| Formula | Symmetry | Case | Functional | Remark | Minimum distance between any two atoms [angstrom] |
|---|---|---|---|---|---|
| PtIn5 | P21/m | - | r²SCAN | - | 2.788 |
| BiGaO3 | P21/c | - | HSE06 | - | 1.875 |
| CuGaSe₃Zn | #8 | - | HSE06 | - | 2.376 |
| GeNSr₂Zn | #11 | - | r²SCAN | - | 1.901 |
| Rh₃V₂ (010) surface | #71 | 7.1-Å-thick slab | PBEsol | doubtful: the cells may differ in a second way, such as a distortion that only some of them made, so their differences needn't come from the stated change | 2.355 |
| Ag₅LaZn₇ | #5 | - | PBEsol | - | 2.555 |
| CaMg₃Zn | #11 | - | r²SCAN | - | 2.766 |
| BrClHTl | #8 | - | PBEsol | - | 1.411 |
| AlGa₃Pt₂Sc₂ | #8 | - | r²SCAN | - | 2.506 |
| Sc5TiAs6 | C2/m | - | r²SCAN | - | 2.645 |
| BCuSSe | #9 | - | HSE06 | - | 1.940 |
| ScNbO4 | C2/c | - | HSE06 | - | 1.848 |